compound	symmetry	method	result
InZr₄N₃	P6₃/mmc	r2SCAN	mean net atomic charge of In from Bader analysis -0.92 e; mean net atomic charge of Zr from Bader analysis 1.71 e; mean net atomic charge of N from Bader analysis -1.97 e
Ba₂CoTaO₆	Immm	r2SCAN+U	mean net atomic charge of Ba from Bader analysis 1.59 e; mean net atomic charge of Co from Bader analysis 1.76 e; mean net atomic charge of Ta from Bader analysis 2.94 e; mean net atomic charge of O from Bader analysis -1.31 e
CaMg8	I4/mmm	r2SCAN	mean net atomic charge of Ca from Bader analysis 1.17 e; mean net atomic charge of Mg from Bader analysis -0.15 e
Ce₃MgAlS₇	P6₃	r2SCAN	mean net atomic charge of Ce from Bader analysis 1.93 e; mean net atomic charge of Mg from Bader analysis 1.69 e; mean net atomic charge of Al from Bader analysis 2.35 e; mean net atomic charge of S from Bader analysis -1.41 e
Fe4AlGe	Pmc21	r2SCAN	mean net atomic charge of Fe from Bader analysis -0.25 e; mean net atomic charge of Al from Bader analysis 1.49 e; mean net atomic charge of Ge from Bader analysis -0.49 e
C₅H₅CuN₆O	P2₁/c	r2SCAN+rVV10	mean net atomic charge of Cu from Bader analysis 0.85 e; mean net atomic charge of C from Bader analysis 0.75 e; mean net atomic charge of O from Bader analysis -1.25 e; mean net atomic charge of N from Bader analysis -0.79 e; mean net atomic charge of H from Bader analysis 0.27 e
Pt₁₂AgGa₃	P4/mmm	r2SCAN	mean net atomic charge of Pt from Bader analysis -0.28 e; mean net atomic charge of Ag from Bader analysis 0.33 e; mean net atomic charge of Ga from Bader analysis 1.02 e
fcc palladium monohydride	-	r2SCAN	mean net atomic charge of Pd from Bader analysis 0.10 e; mean net atomic charge of H from Bader analysis -0.10 e
RbTb₂Ag₃Te₅	Cmcm	r2SCAN+rVV10	mean net atomic charge of Rb from Bader analysis 0.80 e; mean net atomic charge of Ag from Bader analysis 0.10 e; mean net atomic charge of Tb from Bader analysis 1.77 e; mean net atomic charge of Te from Bader analysis -0.93 e
MgMnTe₂	P4̄m2	r2SCAN+rVV10	mean net atomic charge of Mg from Bader analysis 1.60 e; mean net atomic charge of Mn from Bader analysis 0.98 e; mean net atomic charge of Te from Bader analysis -1.29 e
Sr₂PtSn	P2₁/m	r2SCAN	mean net atomic charge of Sr from Bader analysis 1.35 e; mean net atomic charge of Pt from Bader analysis -1.66 e; mean net atomic charge of Sn from Bader analysis -1.03 e
V₂Ni₈Ge	C2/m	r2SCAN	mean net atomic charge of V from Bader analysis 1.09 e; mean net atomic charge of Ni from Bader analysis -0.29 e; mean net atomic charge of Ge from Bader analysis 0.12 e